First-principles data

crystal, space group, system, method, remark, result
reactant complex of the gas-phase reaction Hf(CH3O)(MeCp)2(CH3) + cyclo[OSiH2OSiH2OSiH2] → Hf(OSiH2OSiH2OSiH2OCH3)(MeCp)2(CH3), -, singlet; second reactant: a molecular model of a siloxane ring of three Si; surface modeled: silica, PBE0-D3(BJ)//ωB97X-D3(BJ), not checked against measurements, relative enthalpy ΔH at 298 K (isolated reactants taken as zero) -21.8 kJ mol⁻¹
zinc telluride, "F-43m, #216", "tellurium monovacancy, net spin 1 μB at charge +1 and 0 μB at charge 0", DD-r²SCAN, one charge is never the lowest (negative U), "generalized coordinate change ΔQ, charge states +1/0 13.82 amu^½ Å; ΔR_max between charge states +1 and 0 1.35 Å"